{"formula": "Nb₃WSi₈", "sg": "Immm, #71", "case": "(010) slab, 8.1 Å slab", "xc": "DFT (PBE)", "density of electronic states g(E) within roughly 0.2 eV on either side of the Fermi level [states/eV per atom]": 0.448}
{"formula": "ordered KO₃Br₀.₅Cl₀.₅", "sg": "R3m, #160", "case": "neutral vacant K site (VK) (site 1 of 2), 70-site supercell, all Δμ = 0 relative to the elemental phases", "xc": "r2SCAN+rVV10", "remark": "doubtful: it includes the strain energy of another functional's geometry", "defect formation enthalpy ΔHf [eV]": 5.81}
{"formula": "Sn₄As₃", "sg": "R3̄m, #166", "case": "(101̄1) slab, 10.6 Å slab", "xc": "DFT (PBEsol)", "surface energy γ [J/m2]": 0.59}
{"formula": "CuPt-ordered GaAs₀.₅Sb₀.₅", "case": "(112̄0) slab, 4.2 Å slab", "xc": "DFT (PBEsol)", "CBM depth below vacuum [eV]": 3.84}
{"formula": "ZnGeN₂", "sg": "R3m, #160", "case": "(112̄0) slab, 9.5 Å slab", "xc": "PBE+D3", "calculated E_gap [eV]": 0.30, "observed": "bulk ZnGeN2 (Pna21): band gap = 3.3 eV (approximate value)"}
{"formula": "B1 PbTe", "case": "neutral Te antisite on the Pb site (TePb), supercell of 32 atoms", "xc": "DFT (PBEsol)", "mean outward NN displacement Δr around the defect [Å]": -0.005, "maximum host-atom displacement [Å]": 0.014}
{"formula": "CaCu5-type YNi₅", "case": "Hf at the Y position (HfY), 1/6 substitution", "xc": "DFT (PBEsol)", "remark": "doubtful", "total spin moment ms of the cell [μ_B]": 6.334}
{"formula": "L10 NiPt", "sg": "P4/mmm", "case": "(110) surface, 15.4 Å film", "xc": "DFT (LDA)", "E_vac − EF [eV]": 5.35}